Calculated properties

polar Pca2₁ phase of HfO2 with 12.5 cat.% Al and 12.5 cat.% Nb, 0 GPa, Hf24Al4Nb4O64 quasirandom supercell, single configuration / LDA (remark: not checked against measurements) / lattice constant a: 5.184 Å / lattice constant b: 4.903 Å / lattice constant c: 4.953 Å
amorphous In-Ga-Zn-O (In:Ga:Zn = 1:3:6), O atom (bonded to 3 Ga; 2.65 Å from the defect) at interstitial H (charge -1; as H on metal; nearest metals Ga at 1.6 Å, Zn at 2.1 Å, In at 2.7 Å, Zn at 3.2 Å and Ga at 3.3 Å) / r²SCAN (remark: such values missed their lab check; a learned potential made the glass; usually not the lowest form at this charge; includes a lasting rearrangement of the glass) / quadrupole coupling C_Q of ¹⁷O: 5.16 MHz / field-gradient asymmetry η: 0.50